Calculated properties

| Crystal | Method | Work of separation [J m⁻²] | Minimum distance across the interface d_min [Å] | Interface dipole barrier [eV] |
|---|---|---|---|---|
| HfS2(0001)/CuScO2(10-10) stack | r2SCAN+rVV10 | 0.344 | 2.94 | 0.184 |